DFT results

Crystal & System & Method & Remark & Result \\
\hline
RuCp2 adsorbed on Ge(111), with one H on each top Ge atom & coverage 0.80 per nm², intact & rev-vdW-DF2//r2SCAN+rVV10 & not checked against measurements & adsorption energy E_ads (negative = exothermic) -0.38 eV \\
pristine (001) facet of C54-type TiSi₂ & surface Ti atom (bonded to H and 8 Si, and to C and Si of the adsorbate; level with the adsorbate-free surface's top heavy atom) beside reacted SiMe3(OMe) (split into C3H9Si (on Si and Ti) and CH3O (on Ti)), surface coverage 0.64 nm⁻² & r2SCAN ΔSCF on r2SCAN+rVV10 geometries & its lab check passed, but had no case like this; the thin slab distorts; the surface is metastable, as it has a lower form; other products may be lower & Ti 2p3/2 core-level shift with respect to the substrate line 0.48 eV; initial-state contribution to the Ti 2p3/2 core-level shift relative to the substrate peak 0.86 eV; Ti 2p3/2 XPS shift due to final-state effects, measured from the substrate's own peak -0.38 eV \\
zinc telluride (ZnTe) & Te-site Si, using elemental reference phases for the atomic chemical potentials & HSE & not checked against measurements & E_form at the VBM (q = +1) 3.72 eV \\
V_O defect in the interface region of SiO₂ on Ge(001) & distance to interface 2 = 2.8 Å, in a-SiO₂, Si coordination number 2 & HISS & one site in one model; not converged with the cell's size; the same calculation in HSE06 missed its lab check & effective correlation energy U_eff at charge state +1 -1.48 eV \\
the aqueous conversion of [WO2(C2H2O3)(OH)]⁻ (distorted square pyramidal, singlet, ligand bound by 1 alcohol O and 1 carboxyl O) to [WO(C2H2O3)(OH)3]⁻ (octahedral, singlet, ligand bound by 1 alcohol O and 1 carboxyl O) & balanced by liquid water; ligand, in any protonation state: glycolate & LC-ωPBE-D3(BJ)/SMD//B3LYP-D4 with no outer waters & not checked against measurements & ΔG⦵ at 25 °C 22.9 kJ/mol \\
anatase titanium dioxide & Ti-site Y, charge 0, spin 1/2, about C2v symmetry, nucleus: O with 3 Ti at 1.91 to 2.00 Å, 2.67 Å from the atom with the most spin, mean of 4 alike & DD-PBE0 on HSE06 geometries & a lower, rearranged state exists & isotropic ¹⁷O HFCC -9.05 MHz; ¹⁷O dipolar hyperfine coupling T (A∥ = a_iso + 2T) -7.29 MHz; N↑ − N↓ in the atom's Voronoi cell 0.042 electrons \\
near-interfacial regular Hf-O bond in model 2 of the amorphous HfO₂/SiO₂ stack, both layers being amorphous & 0.9 Å into the amorphous HfO2 from interface 1, total charge 0, reaction: among the atoms of Hf-O + H2, a step that breaks Hf-O and H-H and forms Hf-O, Hf-H, Hf-O and O-H & HSE & one path at one site in one model; a more direct path may be much lower; may include a change elsewhere in the stack; the end differs between HSE06 and r2SCAN; not checked against measurements & backward barrier 0.52 eV \\
loss of one H atom from adsorbed CH₃CH₂OH to the Mo(110) surface, leaving CH₃CH₂O* and H*, at a N(CH₃)₂ precoverage of 4.5 per nm² & surface cell area 1.12 nm² & optB88-vdW//rev-vdW-DF2 & the same calculation in rev-vdW-DF2 missed its lab check on clean surfaces' barriers; the layer rearranges into a higher form than its reference, and a lower one may exist & energy barrier for the surface reaction from the adsorbed initial state 0.29 eV; reverse reaction barrier with respect to separately adsorbed products 1.89 eV \\